crystal & case & theory & remark & result \\
\hline
uncovered (110) face of tungsten & Sn atom (in C4H12N2Sn; bonded to 2 N, and to 4 W of the surface) of reacted Sn(NMe2)4 (split into C4H12N2Sn (on W) and 2 × C2H6N (on W)), coverage 0.88 per nm² & RPBE ΔSCF on r²SCAN+rVV10 geometries & not checked against measurements; other products may be lower & core-level Sn 3d5/2 binding-energy shift (relative to Sn bonded to 4 N in gaseous Sn(NMe2)4, after adding the adsorbate-free surface's work function) -1.45 eV \\
Ru(0001) with 1 ML of H in fcc sites & Sn atom (in C6H18N3Sn; bonded to 3 N, and to Ru of the surface) of reacted Sn(NMe2)4 (split into C6H18N3Sn (on Ru) and C2H7N (with H from the slab, with no bond to the surface)), coverage 0.99 per nm² & r²SCAN ΔSCF on r²SCAN+rVV10 geometries & not checked against measurements; other products may be lower & core-level Sn 3d5/2 binding-energy shift (relative to Sn bonded to 4 N in gaseous Sn(NMe2)4, after adding the adsorbate-free surface's work function) -1.22 eV; initial-state part of the Sn 3d5/2 shift (relative to Sn bonded to 4 N in gaseous Sn(NMe2)4, after adding the adsorbate-free surface's work function) 1.02 eV; final-state (screening) part of the Sn 3d5/2 shift (relative to Sn bonded to 4 N in gaseous Sn(NMe2)4, after adding the adsorbate-free surface's work function) -2.24 eV \\